Calculated properties

Formula	Symmetry	Method	Remark	Result
Fe2SSe3	#6	r2SCAN meta-GGA	signs depend on the cell's orientation	d33 coefficient for second-harmonic generation -7.36 pm/V
Na2O4SiZn	#7	r2SCAN meta-GGA	signs depend on the cell's orientation	d32 coefficient for second-harmonic generation 0.25 pm/V; d31 coefficient for second-harmonic generation -0.23 pm/V; d11 coefficient for second-harmonic generation 0.16 pm/V; d12 coefficient for second-harmonic generation 0.09 pm/V; d33 coefficient for second-harmonic generation 0.07 pm/V; d13 coefficient for second-harmonic generation 0.01 pm/V
Al2MgN4Si	#121	r2SCAN meta-GGA	signs depend on the cell's orientation	d14 coefficient for second-harmonic generation -0.32 pm/V
beta-AlNaO2	-	r2SCAN meta-GGA	signs depend on the cell's orientation	d32 coefficient for second-harmonic generation 0.15 pm/V
N8Si5Sr2	#31	r2SCAN meta-GGA	signs depend on the cell's orientation	d33 coefficient for second-harmonic generation 0.12 pm/V
Al2S6Zn3	#146	r2SCAN meta-GGA	signs depend on the cell's orientation	d11 coefficient for second-harmonic generation -1.09 pm/V
Ag2Al2S3Te	#5	r2SCAN meta-GGA	signs depend on the cell's orientation	d16 coefficient for second-harmonic generation -0.31 pm/V
Al2S2Te	#109	r2SCAN meta-GGA	signs depend on the cell's orientation	d31 coefficient for second-harmonic generation -1.30 pm/V; d33 coefficient for second-harmonic generation 1.01 pm/V